Calculated properties

Crystal, Space group, Theory, Remark, Lowest zone-center optical phonon frequency (negative if imaginary) [cm-1]
Al1 Mo2, P-3m1, EAM (force field), -, 129.1
Ag6 Au3 In2, C2/m, DFT (PBEsol), -, 42.53
ZrCuSn, P63mc, DFT (PBEsol), -, 86.18
Cd3 S3 Te2 Zn2, Cm, DFT (PBEsol), -, 36.61
Al1 Ba1 Pd2, Pmmn, PET-MAD-S 1.6 (machine-learned potential), -, 59.71
Al1 In1 Se2, R3m, DFT (PBEsol), -, 43.12
Ni1 O3 Pt1, R-3, DFT (PBEsol), not the ground state, 153.4
Ag1 Au1 K2 S2, C2/m, DFT (PBEsol), -, 55.40
Ag5 Se4, I4/m, PET-MAD-S 1.6 (machine-learned potential), -, 29.26
Pd6 Si1 Zn1, I4/mmm, DFT (PBEsol), -, 103.5
Al5 Ti6 W1, Cmmm, SevenNet-0 (machine-learned potential), -, 71.78
Au1 Ca2 Ge2, C2/m, DFT (PBEsol), -, 53.17
As1 Mo1 P1, C2/m, DFT (PBEsol), -, 150.0
Fe2IrAl3, P4/mmm, MACE-MPA-0 (machine-learned potential), -, 108.5
In1 Mg1 Zn1, P-6m2, DFT (PBEsol), -, 40.57
CaPt2GaSi, P4/nmm, DFT (PBEsol), -, 55.12